First-principles data

With r²SCAN, we obtain for monoclinic ZnGaGeN₃ in P2₁ a net spin moment of 0.0 μ_B/atom.
With r²SCAN, we obtain for orthorhombic Zr₂CoNiGeSb in I2₁2₁2₁ a net spin moment of 0.0 μ_B/atom.
With r²SCAN, we obtain for tetragonal Mo₂Al₂GeSi in P4mm (remark: the magnetic order is undecided) a net spin moment of 0.1 μ_B/atom.
Calculations on MoB4 in Immm with r²SCAN yield a net spin moment of 0.0 μ_B/atom.
Calculations on orthorhombic HfRe₂B in Cmcm with r²SCAN yield a net spin moment of 0.0 μ_B/atom.
With HSE06, we obtain for orthorhombic Na₂AgAlAs₂ in Ibam a net spin moment of 0.0 μ_B/atom.
Calculations on BiRh3S6 in P-31c with r²SCAN yield a net spin moment of 0.0 μ_B/atom.
With r²SCAN, we obtain for Ag6Sn7Ge3P12 in R3 a net spin moment of 0.0 μ_B/atom.
Calculations on rhombohedral Ca₂Th₂N₃ in R-3m with optB86b-vdW yield a net spin moment of 0.0 μ_B/atom.
With r²SCAN, we obtain for trigonal GaAlSi₂As₂ in P3m1 a net spin moment of 0.0 μ_B/atom.
With r2SCAN+rVV10, we obtain for trigonal YbBe₂P₂ in P-3m1 a net spin moment of 0.0 μ_B/atom.
With r2SCAN+U, we obtain for Ac2CuO4 in I4/mmm a net spin moment of 0.0 μ_B/atom.
With r2SCAN+U, we obtain for cubic Bi₂Mn₂O₇ in Fd-3m a net spin moment of 0.0 μ_B/atom.
With r²SCAN, we obtain for LaYO2Te in I4mm a net spin moment of 0.0 μ_B/atom.
Calculations on BeCo2O4 in Fd-3m with HSEsol yield a net spin moment of 0.0 μ_B/atom.
With r2SCANh, we obtain for orthorhombic LuBiS₃ in Pnma a net spin moment of 0.0 μ_B/atom.
Calculations on hexagonal magnesium hydroxide bromide (Mg(OH)Br) in P6₃mc with r2SCAN+rVV10 yield a net spin moment of 0.0 μ_B/atom.
With r²SCAN, we obtain for tetragonal copper aluminum dioxide (CuAlO₂) in I-4m2 a net spin moment of 0.0 μ_B/atom.
With r2SCAN+U, we obtain for cubic Zn₂Ni₃O₈ in P4₃32 a net spin moment of 0.0 μ_B/atom.
Calculations on monoclinic SrTh₂GeNb₂O₁₂ in C2/c with r²SCAN yield a net spin moment of 0.0 μ_B/atom.
Calculations on MnGeAs2 in I-42d with r2SCAN+rVV10 yield a net spin moment of 0.0 μ_B/atom.
With r2SCAN+U+rVV10, we obtain for tetragonal vanadium trifluoride oxide (VOF₃) in P-42₁m a net spin moment of 0.0 μ_B/atom.
Calculations on tetragonal Ti₄VC₅ in I4/m with r²SCAN yield a net spin moment of 0.0 μ_B/atom.
Calculations on trigonal Cs₄BaSr₃Sb₃AsO₁₂ in P3 with r²SCAN yield a net spin moment of 0.0 μ_B/atom.
With PBEsol, we obtain for monoclinic LiZr₃TaN₆ in C2 a net spin moment of 0.0 μ_B/atom.
With r2SCAN+rVV10, we obtain for tetragonal KAu₈Ga₁₄ in I4mm a net spin moment of 0.0 μ_B/atom.
Calculations on trigonal KCu₃O₂ in P-3m1 with r2SCAN+rVV10 yield a net spin moment of 0.0 μ_B/atom.
Calculations on rock-salt magnesium monosulfide in Fm-3m with HSE06 yield a net spin moment of 0.0 μ_B/atom.
With r²SCAN, we obtain for orthorhombic Li₆SrCa₆ in Immm a net spin moment of 0.0 μ_B/atom.
Calculations on trigonal La₂WO₆ in P31c with r2SCANh yield a net spin moment of 0.0 μ_B/atom.
With r2SCAN+rVV10, we obtain for tetragonal SrSe₃ in P-4 a net spin moment of 0.0 μ_B/atom.
Calculations on BaAu2 in P6/mmm with optB86b-vdW yield a net spin moment of 0.0 μ_B/atom.